Computed values

BeFe [P4/mmm]
functional: PBE
magnetic moment: 0.84 μB/atom